Computed values

[r²SCAN+D3(BJ)] HfSn₂S₅Se in P3m1: electron effective mass = 0.51 mₑ